First-principles data

tetragonal Fe2RuPt (P4/mmm, #123), at 2 GPa by DFT-PBEsol → electronic DOS in a window of about ±0.2 eV centered on the Fermi energy 1.434 states/eV per atom, electron spin polarization in an energy window around EF -33.62 %, largest local magnetic moment (spin contribution) 2.428 μ_B